r²SCAN+U gives BiCrNbO$_{6}$ [Cmm2, #35] an elastic constant (C11) of 401 GPa, an elastic constant (C12) of 14.6 GPa, an elastic constant (C13) of 143 GPa, an elastic constant (C22) of 372 GPa, an elastic constant (C23) of 112 GPa and an elastic constant (C33) of 383 GPa.
r²SCAN gives Y$_{3}$Ni$_{2}$Sn$_{4}$ [C2/m, #12] an elastic constant (C46) of 5.4 GPa.
r²SCAN predicts that Ca$_{2}$Cu$_{3}$Zn$_{2}$ [C2/m, #12] has an elastic constant (C46) of 6.9 GPa.
r²SCAN+U gives Ca$_{2}$MoO$_{4}$ [Pbca, #61] an elastic constant (C11) of 191 GPa, an elastic constant (C12) of 133 GPa, an elastic constant (C13) of 99.7 GPa, an elastic constant (C22) of 204 GPa, an elastic constant (C23) of 100 GPa and an elastic constant (C33) of 221 GPa.
r²SCAN predicts that V5GeB2 [I4/mcm] has an elastic constant (C11) of 487 GPa, an elastic constant (C12) of 105 GPa, an elastic constant (C13) of 124 GPa, an elastic constant (C33) of 393 GPa, an elastic constant (C44) of 185 GPa and an elastic constant (C66) of 161 GPa.
r²SCAN gives Ca$_{5}$Pd$_{6}$P$_{6}$ [Pmma, #51] an elastic constant (C44) of 50.6 GPa, an elastic constant (C55) of 36.7 GPa and an elastic constant (C66) of 35.2 GPa.
r²SCAN predicts that Y$_{4}$Pd$_{3}$Ge [Pmm2, #25] has an elastic constant (C44) of 35.2 GPa, an elastic constant (C55) of 19.6 GPa and an elastic constant (C66) of 41.3 GPa.
r²SCAN+U gives NiPtO$_{4}$ [Cmmm, #65] an elastic constant (C44) of 87.3 GPa, an elastic constant (C55) of 93.1 GPa and an elastic constant (C66) of 16.5 GPa.
r²SCAN+U gives Ba3Fe2TiO9 [P63mc] an elastic constant (C11) of 246 GPa, an elastic constant (C12) of 88.8 GPa, an elastic constant (C13) of 66.7 GPa, an elastic constant (C33) of 264 GPa and an elastic constant (C44) of 59.5 GPa.
r²SCAN gives MgAu$_{2}$Sn [Cmcm, #63] an elastic constant (C44) of 8.9 GPa, an elastic constant (C55) of 37.5 GPa and an elastic constant (C66) of 23.3 GPa.
r²SCAN+rVV10 predicts that BiAs$_{3}$Se$_{6}$ [P2$_{1}$/m, #11] has an elastic constant (C44) of 5.4 GPa, an elastic constant (C55) of 11.3 GPa, an elastic constant (C66) of 29.0 GPa, an elastic constant (C15) of 8.3 GPa, an elastic constant (C25) of 5.2 GPa and an elastic constant (C35) of -4.9 GPa.
r²SCAN+rVV10 gives C$_{5}$H$_{5}$AgO$_{4}$ [C2/c, #15] an elastic constant (C44) of 4.1 GPa, an elastic constant (C55) of 8.4 GPa, an elastic constant (C66) of 8.4 GPa, an elastic constant (C15) of -0.9 GPa, an elastic constant (C25) of -4.5 GPa and an elastic constant (C35) of -0.6 GPa.
r²SCAN gives Ba2Zn [C2/m] an elastic constant (C44) of 2.9 GPa, an elastic constant (C55) of 6.3 GPa, an elastic constant (C66) of 5.5 GPa, an elastic constant (C15) of -0.5 GPa, an elastic constant (C25) of -0.7 GPa and an elastic constant (C35) of 2.4 GPa.
r²SCAN+rVV10 gives MgHg$_{2}$Te$_{3}$ [Cmc2$_{1}$, #36] an elastic constant (C44) of 10.8 GPa, an elastic constant (C55) of 10.4 GPa and an elastic constant (C66) of 11.4 GPa.
r²SCAN+rVV10 predicts that La$_{4}$N$_{2}$Te$_{3}$ [C2/m, #12] has an elastic constant (C11) of 65.5 GPa, an elastic constant (C12) of 35.1 GPa, an elastic constant (C13) of 34.3 GPa, an elastic constant (C22) of 91.6 GPa, an elastic constant (C23) of 25.4 GPa and an elastic constant (C33) of 91.9 GPa.
r²SCAN gives TiMoP [P$\bar{6}$2m, #189] an elastic constant (C11) of 386 GPa, an elastic constant (C12) of 171 GPa, an elastic constant (C13) of 131 GPa, an elastic constant (C33) of 344 GPa and an elastic constant (C44) of 130 GPa.
r²SCAN predicts that AgCuF$_{4}$ [C2/c, #15] has an elastic constant (C46) of -0.3 GPa.
r²SCAN+rVV10 gives C$_{10}$H$_{8}$F$_{2}$O$_{2}$ [P$\bar{1}$, #2] an elastic constant (C11) of 25.3 GPa, an elastic constant (C12) of 7.3 GPa, an elastic constant (C13) of 11.6 GPa, an elastic constant (C22) of 20.1 GPa, an elastic constant (C23) of 13.9 GPa and an elastic constant (C33) of 26.9 GPa.
r²SCAN+rVV10 predicts that CaLa$_{2}$SbN [P4/mmm, #123] has an elastic constant (C11) of 150 GPa, an elastic constant (C12) of 39.0 GPa, an elastic constant (C13) of 43.5 GPa, an elastic constant (C33) of 124 GPa, an elastic constant (C44) of 46.8 GPa and an elastic constant (C66) of 27.5 GPa.
r²SCAN predicts that Zr$_{6}$PdGa [Pm$\bar{3}$, #200] has an elastic constant (C11) of 186 GPa, an elastic constant (C12) of 69.3 GPa and an elastic constant (C44) of 32.4 GPa.
r²SCAN gives SrBi2O6 [P63/mcm] an elastic constant (C11) of 170 GPa, an elastic constant (C12) of 96.1 GPa, an elastic constant (C13) of 43.3 GPa, an elastic constant (C33) of 100 GPa and an elastic constant (C44) of 23.4 GPa.
r²SCAN gives V$_{2}$Ni$_{2}$Rh [C2/m, #12] an elastic constant (C11) of 344 GPa, an elastic constant (C12) of 195 GPa, an elastic constant (C13) of 145 GPa, an elastic constant (C22) of 280 GPa, an elastic constant (C23) of 191 GPa and an elastic constant (C33) of 316 GPa.
r²SCAN gives Ca$_{6}$AuZn$_{5}$ [Cmmm, #65] an elastic constant (C11) of 77.4 GPa, an elastic constant (C12) of 14.4 GPa, an elastic constant (C13) of 28.3 GPa, an elastic constant (C22) of 76.4 GPa, an elastic constant (C23) of 27.0 GPa and an elastic constant (C33) of 62.9 GPa.
r²SCAN predicts that Ca$_{3}$Au$_{7}$Sn$_{2}$Ge$_{2}$ [Imm2, #44] has an elastic constant (C11) of 142 GPa, an elastic constant (C12) of 57.6 GPa, an elastic constant (C13) of 76.9 GPa, an elastic constant (C22) of 104 GPa, an elastic constant (C23) of 67.5 GPa and an elastic constant (C33) of 97.1 GPa.
r²SCAN gives Na$_{5}$ReO$_{6}$ [C2/m, #12] an elastic constant (C46) of -4.8 GPa.
r²SCAN predicts that Cr$_{2}$MnZnN [Amm2, #38] has an elastic constant (C11) of 256 GPa, an elastic constant (C12) of 66.1 GPa, an elastic constant (C13) of 61.5 GPa, an elastic constant (C22) of 224 GPa, an elastic constant (C23) of 78.0 GPa and an elastic constant (C33) of 239 GPa.
r²SCAN predicts that Zr$_{3}$Ru$_{4}$Ga [R$\bar{3}$m, #166] has an elastic constant (C11) of 312 GPa, an elastic constant (C12) of 135 GPa, an elastic constant (C13) of 150 GPa, an elastic constant (C33) of 306 GPa, an elastic constant (C44) of 92.1 GPa and an elastic constant (C14) of 13.2 GPa.
r²SCAN+rVV10 gives Na$_{3}$InCl$_{6}$ [P$\bar{3}$1c, #163] an elastic constant (C11) of 33.8 GPa, an elastic constant (C12) of 18.8 GPa, an elastic constant (C13) of 16.2 GPa, an elastic constant (C33) of 37.1 GPa, an elastic constant (C44) of 10.3 GPa and an elastic constant (C15) of 0.8 GPa.
r²SCAN gives SrCaGaGe [Amm2] an elastic constant (C44) of 26.8 GPa, an elastic constant (C55) of 32.6 GPa and an elastic constant (C66) of 43.1 GPa.
r²SCAN predicts that ScIrGaAl$_{4}$ [P4/mmm, #123] has an elastic constant (C11) of 241 GPa, an elastic constant (C12) of 34.2 GPa, an elastic constant (C13) of 65.6 GPa, an elastic constant (C33) of 205 GPa, an elastic constant (C44) of 74.5 GPa and an elastic constant (C66) of 46.1 GPa.
r²SCAN+rVV10 predicts that C$_{12}$H$_{10}$Li$_{2}$N$_{4}$O$_{10}$ [P2$_{1}$/m, #11] has an elastic constant (C46) of -16.1 GPa.
r²SCAN+rVV10 predicts that Cs$_{2}$Sn(NH$_{2}$)$_{6}$ [P$\bar{3}$, #147] has an elastic constant (C15) of 0.1 GPa.